Formula & Symmetry & Case & Functional & Remark & Result \\
\hline
reaction Rh(acac)(CO)* → Rh(acac)* + CO* on Al/Rh-terminated RhAl(110) & - & acac: acetylacetonate & harmonic transition-state theory on optB88-vdW//rev-vdW-DF2 & the same calculation in rev-vdW-DF2 missed its lab check on barriers; an earlier saddle may be higher & log10 of the forward rate constant in s⁻¹ (200 °C) 7.7; log10 of the forward rate constant in s⁻¹ (300 °C) 8.5; log10 of the forward rate constant in s⁻¹ (400 °C) 9.1; log10 of the backward rate constant in s⁻¹ (300 °C, per site at unit coverages) 9.6 \\
the reaction Al(acac)(CH3)2* → Al(acac)(CH3)* + CH3* on Mo(111) & - & acac: acetylacetonate & r2SCAN+rVV10//rev-vdW-DF2 & the same calculation in rev-vdW-DF2 missed its lab check & activation barrier from the adsorbed reactant 0.71 eV; energy of the transition state relative to the gas-phase reactant -2.89 eV \\
low-density amorphous structure of InGaZnO$_{4}$ at 5.24 grams per cubic centimetre & - & Zn atom (neighbours O at 1.92, 2.03 and 2.24 Å; H at 1.67 Å; nearest metal Zn at 2.88 Å; 1.67 Å from the defect) at an O vacancy holding one H (charge -1; as H on metal; the missing O was bonded to 2 In and 2 Zn; nearest metals In at 1.5 Å, In at 2.1 Å, Zn at 2.5 Å, Zn at 2.6 Å and Ga at 3.9 Å) & HSE06 on r2SCAN geometries & such values missed their lab check; a learned potential made the glass; metals trap two of the electrons, and in HSE06 such forms are almost never as stable as charge +1 & quadrupole coupling C_Q of ⁶⁷Zn 24.7 MHz; field-gradient asymmetry η 0.38 \\
SiO$_{2}$ (amorphous, Si-CH$_{3}$ coverage 4.1 nm⁻²) & - & etch step (*O)3Si(CH3) + HF(g) + NH3(g) → (*O)3SiF + CH4(g) + NH3(g) (HF replacing CH3, with NH3 as the proton's relay), initial d(Si-O) = 1.61, 1.64, 1.66 Å and d(Si-C) = 1.84 Å at the reacting Si, 1.84 Å bond broken, cell area 1.45 nm² & r2SCAN+rVV10 & one patch of a glass that a learned potential made; one site of one small amorphous model; the saddle covers only a later part of the step; charges from the smooth valence density & Bader charge of the reacting Si atom at the transition state 3.19 e; Bader charge of the reacting C atom at the transition state -0.50 e; Bader charge of the reacting F atom at the transition state -0.86 e; Bader charge of the reacting N atom at the transition state -1.27 e \\
fluorinated m-ZrO$_{2}$($\bar{1}$11), F areal density 18.0 × 10¹⁴ cm⁻² & - & reaction Zr(C2H5)* + 3 F* → Zr vacancy + ZrF3(C2H5)(g) at a top Zr atom (originally bonded to already come out onto the surface, 6.4 Å from its site, and has 6 F), on a reconstructed surface, cell area 1.33 nm² & r2SCAN+rVV10 & not checked against measurements; includes a rearrangement of the surface; the surface has many rebuilt forms, and lower ones may exist; the surface is metastable, as it has a lower form & desorption energy of the etch product 2.70 eV \\
CoSi$_{2}$(110)/Pca2_1-Hf$_{0.5}$Zr$_{0.5}$O$_{2}$(001)/CoSi$_{2}$(110) heterostructure under short-circuit boundary conditions & - & single-domain ordered alloy with 8 cation layers, abrupt contacts to fluorite-type CoSi$_{2}$ strained to the film's lattice, zero of polarization at cubic fluorite & LDA on r2SCAN+rVV10 geometries & the same calculation in HSE06 missed its lab check & electron barrier (interface that the polarization points away from) 1.32 eV; electron barrier (interface that the polarization points toward) 1.42 eV; hole barrier (interface that the polarization points away from) 2.71 eV; hole barrier (interface that the polarization points toward) 2.61 eV \\
4L WS$_{2}$ (AbA/BcB/CbC/AcA) & - & stacking listed bottom to top, anions in uppercase & LDA & not checked against measurements & spacing between the facing atomic planes of layers 1 and 2 (from the bottom) 2.937 Å; spacing between the facing atomic planes of layers 2 and 3 (from the bottom) 2.945 Å; spacing between the facing atomic planes of layers 3 and 4 (from the bottom) 2.937 Å \\
amorphous hydrogenated silicon with 10 at.% hydrogen content (simulated as H$_{12}$Si$_{108}$) & - & one N2 molecule, transition state at the bottleneck of one cell, ring of 16 Si atoms, centered 1.34 Å from the nearest atom of the unperturbed glass, shortest contact N–H 2.07 Å & r2SCAN+rVV10 & a learned potential made the glass; for the intact gas, which may also react with the glass & harmonic wavenumber of the guest with the glass held still (highest mode) 2440 cm-1; harmonic wavenumber of the guest with the glass held still (2nd highest mode) 270 cm-1; harmonic wavenumber of the guest with the glass held still (3rd highest mode) 190 cm-1; harmonic wavenumber of the guest with the glass held still (4th highest mode) 180 cm-1; harmonic wavenumber of the guest with the glass held still (5th highest mode) 140 cm-1 \\
H-covered Si(001)-2×1, with one Sn atom just under the site & - & reaction H* + H* → H2(g) (recombinative desorption) at the two atoms of one dimer (Si-H and Si-H), 2.36 nm² cell & transition-state theory on r2SCAN+rVV10 & this method missed its lab check on barriers & log10 of the rate constant of crossing the barrier in s⁻¹ (400 °C) -5.6; log10 of the rate constant of crossing the barrier in s⁻¹ (600 °C) -1.2; log10 of the rate constant of crossing the barrier in s⁻¹ (800 °C) 1.5; log10 of the rate constant of crossing the barrier in s⁻¹ (1000 °C) 3.4 \\
*TaI$_{5}$ + *AlH$_{3}$ → *AlH$_{3}$I + *TaI$_{4}$ on Al-terminated Al$_{3}$Ta(110) & - & - & harmonic transition-state theory on r2SCAN+rVV10//rev-vdW-DF2 & the same calculation in rev-vdW-DF2 missed its lab check on barriers; further bonds break past the saddle & log10 of the forward rate constant in s⁻¹ (200 °C, per site at unit coverages) 7.1; log10 of the forward rate constant in s⁻¹ (300 °C, per site at unit coverages) 8.0; log10 of the forward rate constant in s⁻¹ (400 °C, per site at unit coverages) 8.6; log10 of the backward rate constant in s⁻¹ (300 °C, per site at unit coverages) -2.3 \\
HfSi$_{2}$ & Cmcm & Si-site vacancy ($\mathrm{V_{Si}}$), Wyckoff 4c site of Si, shortest interatomic distance 2.58 Å (to Si) & PBEsol + defect scattering theory & not checked against measurements & residual resistivity in the dilute limit (averaged over directions) 38.5 μΩ cm per at.% \\
lone calcium atom on a free-standing one-layer 1H-MoSe$_{2}$ membrane with one missing Se atom in the top face & - & at the saddle point for penetration through the sheet & r2SCAN+rVV10 & - & deformation energy of the sheet 5.49 eV \\
the gas-phase dissociative electron attachment e⁻ + AsHI → AsH⁻ + I & - & - & r2SCAN-D4//ωB97X-D3(BJ) & not checked against measurements & thermochemical threshold energy at 0 K 1.10 eV \\
Ge dangling bond, two Ge and one Si backbonds, near the SiO$_{2}$/Si$_{0.25}$Ge$_{0.75}$(001) interface with relaxed Si$_{0.25}$Ge$_{0.75}$ & - & 0.5 Å into the Si0.25Ge0.75 from interface 2, total charge 0, reaction: Ge• + H2O → Ge-OH + H & HSE06 & one path at one site in one model; the released atom ends up bonded, not free; not checked against measurements & forward barrier 1.51 eV; reverse barrier 0.81 eV; reaction energy (final less initial state) 0.70 eV \\
α-Al$_{2}$O$_{3}$ & R$\bar{3}$c & Al-site Si ($\mathrm{Si_{Al}}$), charge 0, spin 1/2, about C3 symmetry, nucleus: Al with 6 O at 1.85 to 1.97 Å, 3.14 Å from the atom with the most spin, mean of 3 alike & r2SCAN on HSE06 geometries & this charge is never the stable one; the isotropic part lacks core polarization & isotropic ²⁷Al hyperfine coupling a 7.72 MHz; axial ²⁷Al hyperfine coupling b (A∥ = a + 2b) 0.56 MHz \\
gas-phase dissociative electron attachment e⁻ + SiMe2(NEt2) → SiMe2⁻ + NEt2 & - & - & B2GP-PLYP-D3(BJ)//ωB97X-D3(BJ) & not checked against measurements & thermochemical threshold energy at 0 K 2.53 eV \\
freestanding HfO$_{2}$ membrane with (110) faces and 8 cation layers, derived from the monoclinic P21/c polymorph & - & clean surface, 1×2 supercell & one-shot HSE06 on r2SCAN+rVV10 orbitals and geometries & not checked against measurements; the k-mesh can miss a band edge & ionisation energy (mean of both faces) 6.83 eV; electron affinity (mean of both faces) 1.52 eV; computed band gap (counting any surface states) 5.32 eV \\
beta-Si3N4 & P63/m & C on Si's site next to Mg on Si's site, charge 0, C1 symmetry, local vibrational mode: the 2nd highest of 4 found about its light atoms & RPBE at r2SCAN's lattice & further local modes may be missing & harmonic wavenumber 1211 cm-1 \\
gas-phase negative ion formation via e⁻ + RuBr$_{2}$(CO)$_{2}$ → RuBr(CO)$_{2}$⁻ + Br & - & - & r2SCAN-D4//ωB97X-D3(BJ) & not checked against measurements & thermochemical threshold energy at 0 K -0.12 eV \\
conversion of Si(NH$_{2}$)(NHSiH$_{3}$)$_{3}$ and H$_{2}$O to NH$_{3}$ and Si(OH)(NHSiH$_{3}$)$_{3}$ in an aqueous medium & - & undissociated species, c = 1 mol/L, pure H2O as implicit solvent only & DLPNO-CCSD(T)/CBS//B3LYP-D4 plus ωB97M-V/SMD solvation & checked against only a few measurements & Gibbs energy of reaction at 25 °C -50.1 kJ/mol \\
gaseous BCl2(Me-amd) & - & name: dichloro(N,N'-dimethylacetamidinato)borane & B2GP-PLYP-D3(BJ)//ωB97X-D3(BJ) & not checked against measurements & vertical ionization energy 8.77 eV; adiabatic ionization energy 8.38 eV; adiabatic electron affinity 0.04 eV; anion vertical detachment energy 1.45 eV \\
gaseous FeH2(CO) & - & name: carbonyldihydridoiron & B2GP-PLYP-D3(BJ)//ωB97X-D3(BJ) & not checked against measurements; spin-contaminated & anion vertical detachment energy 1.80 eV \\
Ti(NH$_{2}$)Cl$_{4}$* → Ti(NH)Cl$_{4}$* + H* on N/Ti-terminated TiN(100) & - & - & harmonic transition-state theory on optB88-vdW//rev-vdW-DF2 & the same calculation in rev-vdW-DF2 missed its lab check on barriers & log10 of the forward rate constant in s⁻¹ (200 °C) -0.3; log10 of the forward rate constant in s⁻¹ (300 °C) 2.0; log10 of the forward rate constant in s⁻¹ (400 °C) 3.6; log10 of the backward rate constant in s⁻¹ (300 °C, per site at unit coverages) 7.0 \\
Ta2N & P-31m & Si on Ta's site, rich limits set by the pure elements or spontaneous vacancies, ignoring other compounds & optB86b-vdW on r2SCAN geometries & not checked against measurements & solution energy (Ta-rich, Si from bulk Si) 2.92 eV; solution energy (N-rich, Si from bulk Si) 1.37 eV \\
the reaction CHC* + O* → C2* + OH* on Rh(211) & - & - & harmonic transition-state theory on RPBE//rev-vdW-DF2 & - & log10 of the forward rate constant in s⁻¹ (200 °C, per site at unit coverages) -8.6; log10 of the forward rate constant in s⁻¹ (300 °C, per site at unit coverages) -4.8; log10 of the forward rate constant in s⁻¹ (400 °C, per site at unit coverages) -2.1; log10 of the backward rate constant in s⁻¹ (300 °C, per site at unit coverages) -2.2 \\
sphalerite-structure AlN:Lu (50 at.% of cations) & - & fully relaxed Al$_{24}$Lu$_{24}$N$_{48}$ supercell, one special quasi-random structure & HSE06 on r2SCAN+rVV10 geometries & not checked against measurements & highest filled level relative to the wurtzite phase's (aligned at the anions) -0.06 eV; lowest empty level relative to the wurtzite phase's (aligned at the anions) -0.29 eV \\
clean Cu(111) surface & - & reaction RuO4 → RuO3* + O* at a full inhibitor layer of aniline (bound by aniline → C6H6N* + ½ H2; 5.4 per nm²), less one molecule per cell,, 1.48 nm² surface unit cell, gas-phase pressure of 10 Pa & transition-state theory on rev-vdW-DF2//r2SCAN+rVV10 & not checked against measurements; from a constrained structure, not a true saddle; the adsorbed precursor is ionized, so this holds only at about one per cell; the rate leaves out the wait in a deeper state, so may be far too fast; the top may be a constrained point on the way into the layer; with estimated vibrations & Arrhenius activation energy of the reaction from the adsorbed state (250 °C) 1.14 eV; log10 of the rate constant of the reaction from the adsorbed state in s⁻¹ (250 °C) 1.1 \\
gaseous TaCl4(O2CH) & - & name: tetrachloro(formato)tantalum & binary-encounter-Bethe (BEB) theory on Hartree-Fock orbitals with an ωB97M-V threshold & not checked against measurements; Hartree-Fock's electronic state may differ from DFT's & total electron-impact ionization cross section at 100 eV 18.6 Å²; total electron-impact ionization cross section at 200 eV 15.1 Å²; total electron-impact ionization cross section at 500 eV 9.01 Å²; total electron-impact ionization cross section at 1000 eV 5.50 Å² \\
amorphous Si$_{36}$N$_{22}$C$_{28}$H$_{54}$ (SiCN:H, [H] = 39 at.%) & - & reaction Si-N + NH3 → Si-NH2 + H-N of one molecule with one Si-N bond, reaction at the bond whose TS lies lowest of those examined & r2SCAN+rVV10 & barely checked against measurements; the glass is a bond-switching model; probably about 0.2 eV too low, to judge by coupled cluster on molecules & activation barrier (from the molecule's lowest state beside the bond) 1.16 eV \\
gas-phase dissociative ionization e⁻ + SiMe(vinyl) → SiMe + C2H3⁺ + 2 e⁻ & - & - & CCSD(T)//ωB97X-D3(BJ) & not checked against measurements & thermochemical threshold energy at 0 K 12.26 eV \\
amorphous In-Ga-Zn-O (In:Ga:Zn = 5:1:6) & - & O atom (bonded to 2 In and 2 Zn; 3.21 Å from the defect) at an O vacancy holding one H (charge +1; as H on metal; the missing O was bonded to 2 In and 2 Zn; nearest metals Zn at 2.0 Å, In at 2.3 Å, Zn at 2.4 Å, In at 2.5 Å and Zn at 2.9 Å) & r2SCAN & not checked against measurements; a learned potential made the glass; without the cell's charged background, about 0.2 eV higher per unit of positive charge; with the core hole its sign may differ & initial-state O 1s binding-energy shift (relative to its element's mean in the defect-free film) -0.13 eV; initial-state O 1s binding-energy shift (relative to the same atom without the defect) 0.12 eV \\
an adlayer of atomic O on Si-terminated Mo5Si3(110) & - & 1.01 nm² cell & optB88-vdW//rev-vdW-DF2 & not checked against measurements; lies above a mixture of thinner and denser layers in rev-vdW-DF2 & mean formation energy per adsorbate (11.9 per nm², against O2(g)) -3.45 eV \\